First-principles data

compound & symmetry & case & functional & net Bader charge of one oxygen atom located 3.1 Å from the centre of the defect [e] & q_Bader(O) averaged over 3 atoms 3.4 Å from the defect center [e] & net Bader charge of one silicon atom located 3.6 Å from the centre of the defect [e] & net Bader charge of one oxygen atom located 3.6 Å from the centre of the defect [e] & q_Bader(Si) averaged over 2 atoms 3.9 Å from the defect center [e] & net Bader charge of one silicon atom located 4.1 Å from the centre of the defect [e] \\
\hline
quartz (silicon(IV) oxide) & P3₂21 & Hf_Si-Hᵢ complex, q = +1 & r2SCAN & -1.61 & -1.62 & 3.22 & -1.62 & 3.23 & 3.22 \\